DFT results

tetragonal Ti8Fe2ZnCd in No. 139, -0.75% uniaxial strain along [001] by r2SCAN => lowest optical-branch frequency at the BZ center (negative for an imaginary mode) 109.6 cm⁻¹
monoclinic Al4N3P in No. 8, +1.5% shear strain between [010] and [100] by PET-OMat-S (machine-learned potential) => lowest optical-branch frequency at the BZ center (negative for an imaginary mode) 151.0 cm⁻¹
W4Si3Ge5 in Imm2, at 5 GPa by PBEsol => lowest optical-branch frequency at the BZ center (negative for an imaginary mode) 125.3 cm⁻¹
tetragonal Ga4BP5 in No. 119 by PET-MAD-S 1.6 (machine-learned potential) => lowest optical-branch frequency at the BZ center (negative for an imaginary mode) 86.92 cm⁻¹, lattice thermal conductivity (κ_xx + κ_yy + κ_zz)/3 at room temperature 38.48 W/mK, phonon thermal conductivity perpendicular to the c-axis at room temperature 43.18 W/mK, average lattice thermal conductivity of the isotopically pure crystal at room temperature 40.60 W/mK
monoclinic In3GaSe2S2 in No. 8, at 1.5 GPa by rVV10 => lowest optical-branch frequency at the BZ center (negative for an imaginary mode) 45.80 cm⁻¹
MgBi4O8 in P-1 by HSE06 => lowest optical-branch frequency at the BZ center (negative for an imaginary mode) 27.37 cm⁻¹
double perovskite LiLa2TaO6 by r2SCAN => lowest optical-branch frequency at the BZ center (negative for an imaginary mode) 64.30 cm⁻¹, average high-frequency dielectric constant 4.415, direction-averaged n(0) 2.101
tetragonal LiAgCl2 in No. 122 by PBEsol => lowest optical-branch frequency at the BZ center (negative for an imaginary mode) 24.11 cm⁻¹, average high-frequency dielectric constant 3.231, direction-averaged n(0) 1.797, linear birefringence (e-ray index minus o-ray index) -0.004
Ge2SiN4 in Fd-3m, +3% biaxial strain in the (111) plane by r2SCAN => lowest optical-branch frequency at the BZ center (negative for an imaginary mode) 135.3 cm⁻¹, lattice thermal conductivity (κ_xx + κ_yy + κ_zz)/3 at room temperature 26.78 W/mK, phonon thermal conductivity perpendicular to the c-axis at room temperature 25.05 W/mK, lattice thermal conductivity in the c direction at room temperature 30.23 W/mK, average lattice thermal conductivity of the isotopically pure crystal at room temperature 27.99 W/mK
tetragonal Ga4AlN4As in No. 119, at 10 GPa by PBEsol => lowest optical-branch frequency at the BZ center (negative for an imaginary mode) 61.10 cm⁻¹
L12 CrPt3 in Pm-3m, -1.5% biaxial strain in the (001) plane by HSE06 => lowest optical-branch frequency at the BZ center (negative for an imaginary mode) 119.1 cm⁻¹
rhombohedral FeScF6 in No. 148 by PBEsol => lowest optical-branch frequency at the BZ center (negative for an imaginary mode) 52.28 cm⁻¹